Simulation summary

| crystal | case | functional | remark | result |
|---|---|---|---|---|
| free-standing HfO₂ slab (parent phase: antipolar orthorhombic Pbca, orientation: (001), cation layers: 6) | orientation given for a 10.0 × 5.2 × 5.0 Å bulk cell, each surface carrying 2 adsorbed H₂O per 52 Å² | r²SCAN+rVV10 | not checked against measurements; sensitive to the arrangement of H | mean bond length in cation layer 1 (counted from the face with the higher vacuum level) 2.101 Å; mean bond length in cation layer 2 (counted from the face with the higher vacuum level) 2.134 Å; mean bond length in cation layer 3 (counted from the face with the higher vacuum level) 2.133 Å; mean bond length in cation layer 4 (counted from the face with the higher vacuum level) 2.133 Å; mean bond length in cation layer 5 (counted from the face with the higher vacuum level) 2.133 Å; mean bond length in cation layer 6 (counted from the face with the higher vacuum level) 2.101 Å |
| unsupported (112) nanosheet comprising 8 cationic layers of t-ZrO₂ (P42/nmc) | 3.6 x 3.6 x 5.2 Å reference cell for hkl, uncovered surfaces | r²SCAN+rVV10 | not checked against measurements; it may have no barrier to the lower form; only metastable | mean bond length in cation layer 1 (counted from the surface, mean of both faces) 2.079 Å; mean bond length in cation layer 2 (counted from the surface, mean of both faces) 2.163 Å; mean bond length in cation layer 3 (counted from the surface, mean of both faces) 2.158 Å; mean bond length in cation layer 4 (counted from the surface, mean of both faces) 2.167 Å |
| a free-standing (001) film of 6 cation layers cut from tetragonal (P42/nmc) Hf0.5Zr0.5O2 | indexed on a 3.6 × 3.6 × 5.2 Å cell, Hf and Zr in alternate planes, at +1.5% biaxial strain, bare, held to its symmetry | r²SCAN+rVV10 | not checked against measurements; keeps its phase only while its symmetry is held | mean bond length in cation layer 1 (counted from the surface, mean of both faces) 2.061 Å; mean bond length in cation layer 2 (counted from the surface, mean of both faces) 2.122 Å; mean bond length in cation layer 3 (counted from the surface, mean of both faces) 2.143 Å |
| a free-standing (001) film of 6 cation layers cut from θ (C2/m) Al2O3 | indexed on a 11.8 × 2.9 × 5.6 Å cell, at -2% biaxial strain, bare | r²SCAN+rVV10 | not checked against measurements | mean bond length in cation layer 1 (counted from the surface, mean of both faces) 1.913 Å; mean bond length in cation layer 2 (counted from the surface, mean of both faces) 1.835 Å; mean bond length in cation layer 3 (counted from the surface, mean of both faces) 1.838 Å |